organosilicate glass (SiCOH) with one methyl group to each Si (modelled as Si22C22O33H66), reaction Si-CH3 + HBr → Si-Br + CH4 of one molecule with one Si-CH3 bond, at one 1.84 Å bond picked as typical, with the attacked Si bonded to 3 O and 1 C, and the leaving C to 3 H and 1 Si at angles of 109°, 112° and 112° to the bond, in the product; r2SCAN+rVV10 (remark: the glass is a bond-switching model); distance between the attacked Si and the Br of the molecule 2.21 Å